At the LAK on r²SCAN geometries level, an O atom (bonded to 3 In; to 3 In and 1 Zn without the defect; 1.82 Å from the defect) at an O vacancy (charge +2; the missing O was bonded to 2 In and 1 Zn; nearest metals In at 2.0 Å, In at 2.1 Å, Zn at 2.3 Å, Ga at 3.1 Å and Zn at 3.2 Å) in InGaZnO4 (amorphous, low density, 5.24 g/cm³) (remark: such values missed their lab check; a learned potential made the glass; includes a lasting rearrangement of the glass) shows a nuclear quadrupole coupling constant C_Q of ¹⁷O of 4.61 MHz.
At the LAK on r²SCAN geometries level, an O atom (bonded to 2 In and 2 Zn at 1.96 to 2.28 Å) in amorphous indium gallium zinc oxide with an atomic ratio of In:Ga:Zn = 1:1:2 (defect-free, quenched sample 5) (remark: such values missed their lab check; a learned potential made the glass) shows a nuclear quadrupole coupling constant C_Q of ¹⁷O of -1.92 MHz.
According to HSE06 on r²SCAN geometries, an O atom (bonded to 3 In and 1 Zn; to 2 In and 1 Zn without the defect; 3.32 Å from the defect) at an O vacancy (charge +2; the missing O was bonded to 3 In and 1 Zn; nearest metals In at 2.1 Å, In at 2.4 Å, Zn at 2.5 Å, In at 2.8 Å and Zn at 3.1 Å) in amorphous indium gallium zinc oxide with an atomic ratio of In:Ga:Zn = 2:1:1 (remark: such values missed their lab check; a learned potential made the glass; includes a lasting rearrangement of the glass) has a nuclear quadrupole coupling constant C_Q of ¹⁷O of 4.10 MHz.